DFT results

Task: estimate the PBEsol on r²SCAN+rVV10 geometries result for a freestanding HfO₂ membrane with (001) faces and 6 cation layers, derived from the monoclinic P21/c polymorph (2×1 cell, bare, doped with 1 Nb for Hf and 1 N for O per 53 Å² cell, dopants in the second cation layer) (remark: the same calculation in r2SCAN+rVV10 missed its lab check).
Answer: E_seg, energy with the dopant at the segregated site minus that with it at the film center -0.086 eV per Nb